Compound	Symmetry	System	Method	Bond length Li-Zn (at the defect, 64-site cell, one k-point) [Å]	Net spin moment [μB]
diamond cubic elemental silicon	Fd-3m	(Li_i–Zn_Si) defect complex, -1 charge state, C_3v configuration	r2SCAN meta-GGA	2.327	0